Computed values

Compound; Symmetry; experiment; Method; Formation energy [eV/atom]
C15 MgZn2; Fd-3m, cubic; MgZn2 (ε): formation enthalpy -32.7 kJ/mol; vdW-DF; -0.15
La2PtCdGe2; P-6m2, hexagonal; -; PET-OMAD-S (machine-learned potential); -0.88
Fe5Ni3; Im-3m, cubic; -; MACE-MPA-0 (machine-learned potential); 0.04
TaW6Mo; R-3m, rhombohedral; -; PBEsol; -0.05